Calculated properties

α-cristobalite SiO2(101) with 4.9 single silanols per nm², etch step (*CH2)SiF3 + HF(g) → *CH3 + SiF4(g) (HF breaking the last Si-C back bond), 1.63 nm² cell / HSE06-D3(BJ)//r2SCAN+rVV10 with a CCSD(T) cluster correction (remark: not checked against measurements) / initial-state adsorption energy Ead (negative for binding) -0.57 eV / relative energy of the separated products (separated reactants = 0) -1.08 eV / ΔE (separated reactants → adsorbed products) -1.28 eV / desorption energy of the gas-phase product 0.20 eV